First-principles data

1. bare (010) β-Ga2O3, O atom (in OH; bonded to H, and to 2 Ga of the surface) of the adsorbed product of the step H2O → OH* + H* (H2O dissociates at a bond to H), coverage 0.73 per nm²: HSE06 ΔSCF on r2SCAN+rVV10 geometries (remark: its lab check passed, but had no case like this; the surface is metastable, as it has a lower form; the product may have lower forms) O 1s BE (vs. E_vac of the adsorbate-free surface, one-point calibration to experiment) 538.29 eV, O 1s relative binding energy (substrate line set to zero) 2.00 eV
2. clean monoclinic HfO2(001) surface, O atom (bonded to C; 3.7 Å above the adsorbate-free surface's top heavy atom) of intact adsorbed Mo(CO)6, coverage 0.95 per nm²: PBEsol ΔSCF on r2SCAN+rVV10 geometries (remark: its lab check passed, but had no case like this; the surface is metastable, as it has a lower form; a bond of the surface opens) O 1s BE (vs. E_vac of the adsorbate-free surface, one-point calibration to experiment) 538.87 eV, O 1s relative binding energy (substrate line set to zero) 2.69 eV
3. bare a-Al2O3, surface O atom (bonded to 2 Al; 2.8 Å below the adsorbate-free surface's top heavy atom) beside intact adsorbed RuCp2, coverage 0.90 per nm²: r2SCAN ΔSCF on r2SCAN+rVV10 geometries (remark: its lab check passed, but had no case like this; one small patch, and a learned potential made the glass; a bond of the surface opens) O 1s BE (vs. E_vac of the adsorbate-free surface, one-point calibration to experiment) 536.11 eV, O 1s relative binding energy (substrate line set to zero) -0.76 eV, O 1s BE shift from the substrate line (initial-state part only) -0.50 eV, ΔBE_final(O 1s) vs. substrate peak -0.26 eV
4. hydroxylated wurtzite-phase ZnO(10-10) carrying 3.0 terminal and 3.0 bridging OH with 3.0 co-adsorbed H2O per nm², surface O atom (bonded to Zn, and to Si of the adsorbate; accepting 2 H bonds from O; 0.1 Å above the adsorbate-free surface's top heavy atom) beside the adsorbed product of the step O-H* + SiMe3(NMe2) → O-SiMe3* + HNMe2, coverage 0.75 per nm²: HSE06 ΔSCF on r2SCAN+rVV10 geometries (remark: its lab check passed, but had no case like this; the product may have lower forms) O 1s BE (vs. E_vac of the adsorbate-free surface, one-point calibration to experiment) 535.09 eV, O 1s relative binding energy (substrate line set to zero) 0.14 eV
5. hydroxylated bixbyite In2O3(111) surface with 3.4 bridging OH groups per nm², O atom (in HO2; bonded to O, and to 2 In of the surface) of the adsorbed product of the step OH* + H2O2 → OOH* + H2O, coverage 0.56 per nm²: PBEsol ΔSCF on r2SCAN+rVV10 geometries (remark: the product may have lower forms; less sure, as electrons probably drifted into a level that the hole pulls down) O 1s BE (vs. E_vac of the adsorbate-free surface, one-point calibration to experiment) 536.34 eV, O 1s relative binding energy (substrate line set to zero) 2.29 eV
6. SiO2 (amorphous, 4.1 surface OH per nm²), O atom (in C2H7O3Si; bonded to C and Si; accepting an H bond from O) of the adsorbed product of the step O-Si(OMe)3* + H2O → O-Si(OH)(OMe)2* + MeOH (earlier: Si(OMe)4 binds at O-H and loses OMe as MeOH), coverage 0.69 per nm²: r2SCAN ΔSCF on r2SCAN+rVV10 geometries (remark: its lab check passed, but had no case like this; one small patch, and a learned potential made the glass; the surface is metastable, as it has a lower form; the product may have lower forms) O 1s BE (vs. E_vac of the adsorbate-free surface, one-point calibration to experiment) 538.35 eV, O 1s relative binding energy (substrate line set to zero) 0.15 eV, O 1s BE shift from the substrate line (initial-state part only) -0.06 eV, ΔBE_final(O 1s) vs. substrate peak 0.21 eV
7. amorphous InGaZnO4 with 6.9 OH per nm², surface O atom (bonded to Ga and In, and to Ta of the adsorbate; 0.4 Å below the adsorbate-free surface's top heavy atom) beside the adsorbed product of the step O-H* + Ta(NtBu)(NEt2)3 → O-Ta(NtBu)(NEt2)2* + HNEt2, coverage 0.86 per nm²: HSE06 ΔSCF on r2SCAN+rVV10 geometries (remark: its lab check passed, but had no case like this; one small patch, and a learned potential made the glass; the surface is metastable, as it has a lower form; the product may have lower forms) O 1s BE (vs. E_vac of the adsorbate-free surface, one-point calibration to experiment) 534.91 eV, O 1s relative binding energy (substrate line set to zero) 0.38 eV
8. hydroxylated (-111) face of monoclinic-phase ZrO2 bearing 4.5 bridging OH groups per square nanometer, O atom (bonded to C; one of 2 alike) of intact adsorbed tricarbonyl(1,3-cyclohexadiene)ruthenium, coverage 0.75 per nm²: HSE06 ΔSCF on r2SCAN+rVV10 geometries (remark: its lab check passed, but had no case like this) O 1s BE (vs. E_vac of the adsorbate-free surface, one-point calibration to experiment) 538.88 eV, O 1s relative binding energy (substrate line set to zero) 4.25 eV